orthorhombic silicon carbodiimide nitride [Aea2, #41], Si-site Sc / HSE06 (remark: not checked against measurements) / emission FWHM at 300 K for electron capture in charge state 0 0.54 eV
HfZrO4 [P21], Au on Hf's site, an ordered alloy / HSE06 / spectral width of the emission at T = 300 K (h⁺ capture, initial q = -2) 0.71 eV